DFT results

compound & space group & functional & result \\
\hline
trigonal CLi₄Mg₂S₂ & P3̄m1 & HSE06 hybrid DFT & computed E_gap 1.86 eV \\
Cs3Bi2Br9 & P-3m1 & r²SCAN+rVV10 & effective mass of electrons 0.42 mₑ \\